Computed values

r2SCAN+rVV10 predicts that AlAsCs2LiP [P-1] has a shear modulus of 10 GPa and a Young's modulus of 24 GPa.

DFT-r2SCAN gives CGaHf2 [R-3m] a shear modulus of 101 GPa and a Young's modulus of 246 GPa.

DFT-PBEsol predicts that O4UZn [R-3m] has a shear modulus of 46 GPa and a Young's modulus of 126 GPa.

DFT-r2SCAN gives Al5Ba3KO12SiTe [P2] a shear modulus of 39 GPa and a Young's modulus of 103 GPa.

DFT-r2SCAN predicts that AlCu4 [P213] has a shear modulus of 55 GPa and a Young's modulus of 148 GPa.

DFT-r2SCAN gives CuMnRh4Sr4 [P2/m] a shear modulus of 17 GPa and a Young's modulus of 42 GPa.

DFT-r2SCAN predicts that Mn3N [Cmmm] has a shear modulus of 82 GPa and a Young's modulus of 198 GPa.

DFT-r2SCAN gives BaPdO3 [P63/mmc] a shear modulus of 59 GPa and a Young's modulus of 152 GPa.

DFT-r2SCAN gives Mn2TcV3 [Cmmm] a shear modulus of 97 GPa and a Young's modulus of 232 GPa.

DFT-r2SCAN gives GeS [Pmc21] a shear modulus of 14 GPa and a Young's modulus of 33 GPa.

DFT-r2SCAN predicts that O30PdZn28 [P31m] has a shear modulus of 36 GPa and a Young's modulus of 99 GPa.

DFT-r2SCAN gives HfHo2Ir2Re6Sc [P3m1] a shear modulus of 83 GPa and a Young's modulus of 222 GPa.

r2SCAN+rVV10 gives Cu2Se3Si [Cmc21] a shear modulus of 32 GPa and a Young's modulus of 83 GPa.

DFT-r2SCAN gives Ra2ZnTeO6 [R-3m] a shear modulus of 55 GPa and a Young's modulus of 142 GPa.

r2SCAN+rVV10 predicts that ZnMoO4 [P2/c] has a shear modulus of 45 GPa and a Young's modulus of 123 GPa.

DFT-r2SCAN predicts that AsSTa8 [P4mm] has a shear modulus of 68 GPa and a Young's modulus of 172 GPa.